Calculated properties

compound	symmetry	method	formation energy [eV/atom]
Nb2SnC MAX phase	P63/mmc	r2SCAN+rVV10	-0.52